{"compound": "Ca3ZnO4", "space_group": "R-3m", "method": "LDA (VWN)", "electron band mass [m_e]": 0.45}